Calculated properties

Within optB88-vdW, a neutral Se vacancy in PbSe (space group I4/mmm) (under +1% of biaxial strain in the (001) plane, 32-atom cell, Se-rich) (remark: doubtful: it includes the strain energy of another functional's geometry) is found to have a formation enthalpy of 2.4 eV.

A neutral tantalum vacancy (V(Ta)) in orthorhombic HfTaNbC3 (space group #44) (30-atom cell, chemical potentials of the pure elements) was studied in SevenNet-0 (machine-learned potential), where its formation enthalpy equals 4.4 eV.

A neutral silicon vacancy (V(Si)) (next to 3 Mo, 1 Nb, 5 Si and 1 W) in orthorhombic NbWMoSi6 (space group #42) (27-atom cell, chemical potentials of the pure elements) was studied in PBE (remark: doubtful: it includes the strain energy of another functional's geometry), where its formation enthalpy equals 2.9 eV.

A neutral barium vacancy (V(Ba)) in cubic barium zirconate (40-atom cell, chemical potentials of the pure elements) was studied in MACE-MPA-0 (machine-learned potential), where its formation enthalpy equals 7.3 eV.

A neutral titanium vacancy (V(Ti)) in orthorhombic ThTiB4 (space group #65) (24-atom cell, chemical potentials of the pure elements) was studied in PBEsol, where its formation enthalpy equals 4.3 eV.

A neutral H interstitial in YSc4N5 (space group R-3m) (30-atom cell, from the pure elements) was studied in PBEsol (remark: doubtful), where its formation enthalpy equals 0.6 eV.

Within r2SCAN, a neutral oxygen vacancy (V(O)) in rutile-type iridium oxide (24-atom cell, Ir-rich growth conditions) is found to have a formation enthalpy of 2.3 eV.

Within PBEsol, a neutral tellurium antisite on the antimony site (Te(Sb)) in cubic Li3SbTe4 (space group #215) (32-atom cell, chemical potentials of the pure elements) (remark: doubtful: it includes the strain energy of another functional's geometry) is found to have a formation enthalpy of 1.1 eV.

A neutral Cu vacancy in Cu (space group Fm-3m) (27-atom cell, from the pure elements) was studied in MACE-MPA-0 (machine-learned potential), where its formation enthalpy equals 1.1 eV. Experiment gives Cu (Fm-3m) a vacancy formation energy of 1.17 eV (formation entropy assumed 1.5k, dilatometry and X-ray diffraction).

A neutral aluminum antisite on the phosphorus site (Al(P)) in trigonal Al2NP (space group #156) (36-atom cell, chemical potentials of the pure elements) was studied in r2SCAN (remark: doubtful: it includes the strain energy of another functional's geometry), where its formation enthalpy equals 4.2 eV.

Within PBEsol, neutral copper at an interstitial site (Cu(i)) in monoclinic CdZn4S4Te (space group #8) (30-atom cell, chemical potentials of the pure elements) (remark: doubtful: it includes the strain energy of another functional's geometry) is found to have a formation enthalpy of 1.8 eV.

Within PBE, a neutral O interstitial in SrHfCu2Sb4 (space group P4mm) (32-atom cell, from the pure elements) is found to have a formation enthalpy of -1.9 eV.

Within PBE, a neutral tin vacancy (V(Sn)) in rutile tin dioxide (space group #136) (24-atom cell, O-rich growth conditions) (remark: doubtful) is found to have a formation enthalpy of 6.7 eV.

Within LAK, a neutral silicon vacancy (V(Si)) (site 3 of 4) in orthorhombic Si4Ge3Sn (space group #25) (32-atom cell, chemical potentials of the pure elements) (remark: doubtful: it includes the strain energy of another functional's geometry) is found to have a formation enthalpy of 3.1 eV.

Within r2SCAN, a neutral titanium vacancy (V(Ti)) in tetragonal Ba2PbTiO6 (space group #99) (40-atom cell, chemical potentials of the pure elements) is found to have a formation enthalpy of 16.1 eV.

Within PBEsol+D3(BJ), a neutral lithium vacancy (V(Li)) in cubic lithium barium hydride (space group #221) (40-atom cell, chemical potentials of the pure elements) (remark: doubtful: it includes the strain energy of another functional's geometry) is found to have a formation enthalpy of 3.5 eV.

Within PBE+D3(BJ), a neutral sulfur vacancy (V(S)) (site 1 of 2) in trigonal Ga4TeSeS2 (space group #156) (32-atom cell, chemical potentials of the pure elements) is found to have a formation enthalpy of 3.4 eV.

A neutral magnesium vacancy (V(Mg)) in rock-salt magnesium sulfide (32-atom cell, Mg-rich growth conditions) was studied in PBE+D3 (remark: doubtful: it includes the strain energy of another functional's geometry), where its formation enthalpy equals 5.6 eV.

Within PBE, a neutral germanium vacancy (V(Ge)) in orthorhombic Ti2SiGe (space group #47) (32-atom cell, chemical potentials of the pure elements) is found to have a formation enthalpy of 2.0 eV.

A neutral Ti vacancy in Zr2TiPtSi4 (space group Pm) (32-atom cell, from the pure elements) was studied in PET-OMAD-S (machine-learned potential), where its formation enthalpy equals 2.2 eV.

A neutral molybdenum vacancy (V(Mo)) in tetragonal Ti2Mo2CN (space group #119) (30-atom cell, chemical potentials of the pure elements) was studied in PBE, where its formation enthalpy equals 2.2 eV.

A neutral tin self-interstitial (Sn(i)) in monoclinic TaSn3Se8 (space group #10) (24-atom cell, chemical potentials of the pure elements) was studied in PBE+D3(BJ), where its formation enthalpy equals 0.4 eV.

Within PET-OMat-S (machine-learned potential), a neutral germanium antisite on the selenium site (Ge(Se)) in rhombohedral germanium selenide (32-atom cell, Ge-rich growth conditions) (remark: doubtful: it includes the strain energy of another functional's geometry) is found to have a formation enthalpy of 1.1 eV.

A neutral yttrium antisite on the scandium site (Y(Sc)) in rhombohedral yttrium scandate (space group #161) (30-atom cell, chemical potentials of the pure elements) was studied in LDA (remark: doubtful: it includes the strain energy of another functional's geometry), where its formation enthalpy equals 0.2 eV.